Computed values

At the GGA-PBE level, InGaO3 (Cm) shows a lowest q = 0 optical phonon frequency ν_opt (minus sign if imaginary) of 44.90 cm^-1.
At the revPBE level, PbSiGe2 (P-4m2) (-2% uniaxial strain parallel to [110]) shows a DOS near E_F (about ±0.4 eV) of 0.119 states/eV per atom.